{"formula": "Pt(111)/monoclinic HfO2(010)/Pt(111) stack", "case": "O atom (bonded to 3 Hf at 1.99 to 2.16 Å; 2.7 Å from the defect's centre; 4.4 Å into the monoclinic HfO2(010) from the electrode's outer plane) at H on O's site (1.7 Å into the monoclinic HfO2(010) from the electrode's outer plane) in a stack", "xc": "r2SCAN ΔSCF", "remark": "atoms' shifts narrowly missed their lab check; one small model of the interface; the shift's zero is unsure by a few tenths of an eV", "ΔE_B(O 1s) with respect to the mean E_B 3 to 5.5 Å from the metal in monoclinic HfO2(010) without the defect [eV]": 0.00}
{"formula": "HfSiO4", "sg": "I41/amd", "case": "N on O's site next to Si on Hf's site, charge +1, atom: O with 1 N at 1.52 Å, 1 Si at 1.70 Å and 1 Hf at 2.29 Å, 1.5 Å from the defect", "xc": "HSE06 ΔSCF on r2SCAN geometries", "remark": "such values missed their lab check", "ΔE_B(O 1s) relative to the perfect crystal [eV]": 2.20}
{"formula": "amorphous In-Ga-Zn oxide (In:Ga:Zn = 1:3:2)", "case": "O atom (neighbours Zn at 1.98 Å (which has 5 O), In at 2.05 Å (5 O), In at 2.14 Å (6 O), In at 2.21 Å (6 O)), defect-free, quenched sample 6", "xc": "r2SCAN ΔSCF", "remark": "not checked against measurements; a learned potential made the glass", "O 1s core-level binding energy shift relative to the O average in the defect-free film [eV]": -0.19}
{"formula": "amorphous Ga-Zn oxide (Ga:Zn = 1:1)", "case": "O atom (of a hydroxyl; neighbours Zn at 1.99 Å (which has 4 O), Zn at 2.01 Å (4 O), Zn at 2.18 Å (3 O); H at 0.992 Å; 0.99 Å from the defect) at interstitial H (charge -1; as a hydroxyl; nearest metals Zn at 2.3 Å, Zn at 2.5 Å, Zn at 2.6 Å, Zn at 2.6 Å and Ga at 2.8 Å)", "xc": "LAK ΔSCF on r2SCAN geometries", "remark": "a learned potential made the glass; metals trap two of the electrons; without the cell's charged background, about 0.2 eV higher per unit of positive charge", "O 1s core-level binding energy shift relative to the O average in the defect-free film [eV]": 0.35}
{"formula": "SiO2 on Si(001) (model 3)", "case": "O atom (bonded to 2 Si at 1.60 to 1.63 Å with an angle of 154°; 4.2 Å from the defect's centre; 0.3 Å into the amorphous SiO2 from the interface) at a Si vacancy with added 3 H (charge -1; 3.3 Å into the Si from the interface) in a stack", "xc": "HSE06 ΔSCF", "remark": "atoms' shifts narrowly missed their lab check; one small model of the interface", "O 1s binding energy shift with respect to the same atom without the defect [eV]": -0.27}
{"formula": "hydroxylated hexagonal La2O3(0001), with 10.0 OH per nm²", "case": "surface O atom (bonded to 2 H and 2 La; donating 2 H bonds to O; 0.3 Å above the adsorbate-free surface's top heavy atom) beside reacted HCl (split into Cl (on La) and H (on O)), coverage 0.83 per nm²", "xc": "r2SCAN ΔSCF on r2SCAN+rVV10 geometries", "remark": "its lab check passed, but had no case like this; one of several forms of this termination; the surface is metastable, as it has a lower form; the substrate's O line converged slowly; other products may be lower; a little less sure, as it converged slowly", "oxygen 1s core-electron binding energy shift (ΔCEBE) from the same level in the substrate [eV]": 4.08, "screening component of the substrate-referenced oxygen 1s binding-energy shift [eV]": 1.98}
{"formula": "amorphous In2O3", "case": "O atom (neighbours In at 2.15 Å (which has 5 O), In at 2.16 Å (6 O), In at 2.18 Å (6 O), In at 2.42 Å (5 O); 2.75 Å from the defect) at an O vacancy (charge 0; the missing O was bonded to 4 In; nearest metals In at 1.8 Å, In at 1.9 Å, In at 2.2 Å, In at 2.9 Å and In at 3.5 Å)", "xc": "LAK ΔSCF on r2SCAN geometries", "remark": "not checked against measurements; a learned potential made the glass; it may ionize in a larger cell", "O 1s core-level binding energy shift relative to the O average in the defect-free film [eV]": -0.04}
{"formula": "cubic Y2O3", "sg": "Ia-3", "case": "vacancy of O next to a vacancy of Y, charge -3, on the Y site with 6 O at 2.28 Å, atom: O with 3 Y at 2.13 to 2.24 Å, 2.6 Å from the defect", "xc": "HSE06 ΔSCF on r2SCAN geometries", "remark": "such values missed their lab check", "ΔE_B(O 1s) relative to the perfect crystal [eV]": -1.59}
{"formula": "amorphous Al2O3 film on amorphous In3GaZn2O8", "case": "O atom (bonded to 2 Al at 1.73 to 1.74 Å with an angle of 138°; 4.9 Å from the defect's centre; 1.8 Å into the amorphous Al2O3 from the interface) at an O vacancy (charge +2; 2.8 Å into the amorphous In3GaZn2O8 from the interface) in a stack", "xc": "PBEsol ΔSCF on HSE06 geometries", "remark": "atoms' shifts narrowly missed their lab check; one small model of the interface; includes a wider rearrangement of the stack; atoms move off their sites", "core-level shift (CLS) of O 1s from its mean binding energy inside the pristine (defect-free) amorphous Al2O3 [eV]": -0.46, "initial-state O 1s CLS vs. the mean line of the defect-free a-Al2O3 interior [eV]": -0.10, "ΔBE(O 1s), final-state component, w.r.t. avg. BE inside defect-free a-Al2O3 [eV]": -0.36}
{"formula": "SiO2(101) (α-cristobalite, single SiOH: 4.9 nm⁻²)", "case": "O atom (in C4FeO4; bonded to C; O-C 1.14 Å; one of 2 alike) of the adsorbed product of the step Fe(CO)5 → Fe(CO)4* + CO, adsorbate coverage of 0.61 per nm²", "xc": "HSE06 ΔSCF on r2SCAN+rVV10 geometries", "remark": "not checked against measurements; the product may have lower forms; less sure, as electrons probably drifted into a level that the hole pulls down", "E_B(O 1s) minus mean E_B of the 5 O bonded to C in gaseous Fe(CO)5 [eV]": -0.80}
{"formula": "W(001)/o-Hf0.5Zr0.5O2/W(001) capacitor with an excess of 6.0 O/nm²", "case": "O atom (bonded to 2 Zr at 2.06 to 2.49 Å and 2 Hf at 2.16 to 2.23 Å; 2.3 Å from the defect's centre; 4.3 Å into the orthorhombic Hf0.5Zr0.5O2 from the electrode's outer plane that the polarization points towards) at an O vacancy (2.1 Å into the orthorhombic Hf0.5Zr0.5O2 from the electrode's outer plane that the polarization points towards) in a stack", "xc": "LAK ΔSCF on r2SCAN geometries", "remark": "atoms' shifts narrowly missed their lab check; one small model of the interface; the stack has a lower, rebuilt form", "O 1s binding energy shift with respect to the same atom without the defect [eV]": 0.55}
{"formula": "a-In–Ga–Zn–O with cation ratio In:Ga:Zn = 4:1:1", "case": "O atom (of a hydroxyl; neighbours Ga at 1.98 Å (which has 4 O), Zn at 2.05 Å (4 O), In at 2.23 Å (6 O); H at 1.023 Å; 1.02 Å from the defect) at interstitial H (charge +1; as a hydroxyl; nearest metals Zn at 2.4 Å, Ga at 2.5 Å, In at 2.6 Å, In at 2.8 Å and In at 2.9 Å)", "xc": "HSE06 ΔSCF on r2SCAN geometries", "remark": "a learned potential made the glass; without the cell's charged background, about 0.2 eV higher per unit of positive charge", "O 1s core-level binding energy shift relative to the O average in the defect-free film [eV]": 2.23}
{"formula": "monoclinic hafnium oxide", "sg": "P21/c, #14", "case": "complex of a Ba-on-Hf substitution and a Sr-on-Hf substitution, charge -2, on the O site with 3 Hf at 2.04 to 2.14 Å, atom: O with 1 O at 1.48 Å, 1 Hf at 2.09 Å, 1 Ba at 2.62 Å and 1 Sr at 2.88 Å, part of the defect", "xc": "PBEsol ΔSCF on r2SCAN geometries", "remark": "such values missed their lab check; less sure, as charge may have moved towards the hole", "O 1s core-level binding energy shift relative to the average over O sites in the perfect crystal [eV]": 1.72}
{"formula": "amorphous HfO2 on amorphous InGaZnO4", "case": "O atom (bonded to 3 Hf at 2.05 to 2.19 Å; 5.4 Å from the defect's centre; 4.1 Å into the amorphous HfO2 from the interface) at an O vacancy with added 2 F (charge 0; 0.8 Å into the amorphous HfO2 from the interface) in a stack", "xc": "HSE06 ΔSCF", "remark": "atoms' shifts narrowly missed their lab check; one small model of the interface; includes a wider rearrangement of the stack; atoms move off their sites", "core-level shift (CLS) of O 1s from its mean binding energy inside the pristine (defect-free) amorphous HfO2 [eV]": -0.53}
{"formula": "a-In–Ga–Zn–O with cation ratio In:Ga:Zn = 5:1:6", "case": "O atom (neighbours Ga at 1.85 Å (which has 4 O), Zn at 2.10 Å (4 O), Zn at 2.11 Å (4 O), In at 2.48 Å (6 O); 1.64 Å from the defect) at an O vacancy (charge +2; the missing O was bonded to 1 In, 1 Ga and 2 Zn; nearest metals Zn at 1.9 Å, Zn at 2.2 Å, Ga at 2.4 Å, In at 2.6 Å and Zn at 3.1 Å)", "xc": "HSE06 ΔSCF on r2SCAN geometries", "remark": "not checked against measurements; a learned potential made the glass; without the cell's charged background, about 0.2 eV higher per unit of positive charge", "O 1s core-level binding energy shift relative to the O average in the defect-free film [eV]": 0.67}
{"formula": "amorphous SiO2 between TiN(001) electrodes with 1.7 more O per nm²", "case": "O atom (bonded to 2 Si at 1.64 to 1.76 Å and 1 Ti at 2.17 Å; 3.0 Å from the defect's centre; 2.1 Å into the amorphous SiO2 from the electrode's outer plane) at H on O's site (2.0 Å into the amorphous SiO2 from the electrode's outer plane) in a stack", "xc": "LAK ΔSCF on r2SCAN geometries", "remark": "atoms' shifts narrowly missed their lab check; one small model of the interface; the shift's zero is unsure by a few tenths of an eV", "ΔE_B(O 1s) relative to the mean E_B 3 to 5.5 Å from the metal in amorphous SiO2 without the defect [eV]": -0.03}